Calculated properties

SOCl₂ on TiN(111) with surface NH groups at full coverage in the next nitrogen lattice positions, coverage 1.08 per nm², reacted: split into SOCl (on Ti) and Cl (on Ti), 1 S-Cl bond opened by vdW-DF2 (remark: not checked against measurements; an idealized termination; other products may be lower) → ΔE_ads, reactive, from the gas phase (exothermic < 0) -2.24 eV